First-principles data

ZnGa₂GeN₄ (Cmc2₁)
functional: r²SCAN
density: 6.08 g/cm³
energy above competing phases: 16 meV/atom
cohesive energy: 4.23 eV/atom

Sc₃S₄ (Cmmm), wavelength: 1064, thickness: 10
functional: GGA-PBEsol
redness a*: -5
yellowness b*: -8
chroma C*: 10
share of sunlight that a flat surface absorbs: 64 %
transmittance of daylight through a film 10 nm thick: 63 %
width of the hyperbolic range of photon energy: 0.10 eV

9R-barium ruthenate(101̄1) (R3̄m)
functional: r²SCAN
surface energy: 0.84 J/m2

boron oxide (Ia3̄)
functional: HSE
calculated least direct gap: 8.31 eV